First-principles data

According to GGA-PBEsol, Zr4Ag3In in P4/mmm has a bulk modulus of 112 GPa.

According to HSE, LaAg2GeSi in I4mm (+2.4% biaxial strain in the (001) plane, other dimensions held) has a lowest optical phonon at the zone centre (negative if imaginary) of 74.48 cm⁻¹.

At the PET-OMAD-S (machine-learned potential) level, MgV4GaC2 in P-6m2 shows a shear modulus (Hill average) of 87.78 GPa, a Young's modulus (Hill average) of 217.2 GPa, an elastic constant C11 of 258.5 GPa, an elastic constant C12 of 82.37 GPa, an elastic constant C13 of 78.29 GPa and an elastic constant C33 of 245.3 GPa.

At the rVV10 level, Ti2W3S4Se6 in P3m1 shows an elastic constant C33 of 49.93 GPa, an elastic constant C44 of 13.97 GPa and a Poisson's ratio (Hill average) of 0.243.

At the TPSS level, Ga3BP3Sb in P3m1 (remark: doubtful: it includes the strain energy of another functional's geometry) shows a formation energy of 0.00 eV per atom.

At the r²SCAN+rVV10 level, NbMoSeTe3 in P3m1 shows a lowest optical phonon at the zone centre (negative if imaginary) of 21.82 cm⁻¹.

At the HSE level, In5GaP4As2 in P3m1 (on the lattice of In5GaP4Sb2) shows a computed band gap of 0.34 eV.

At the DFT-LDA level, Y2SiSe in P4/mmm shows a volume of 22.9 Å³ per atom.